Computed values

[DFT (LDA)] Co impurity at the hcp Ru (112̄2)[11̄00] symmetric tilt GB, dopant on Ru site, 1.06 dopant atoms/nm² (remark: the functionals differ on the solute's moment): magnetic moment of the Co solute = 0.00 μB